Simulation summary

Sr2Au2AsP (Amm2) was studied in HISS (remark: doubtful: it includes the strain energy of another functional's geometry), where its E_mix (ref. SrAuP and SrAuAs, both Cmc21) equals 1.657 meV atom⁻¹.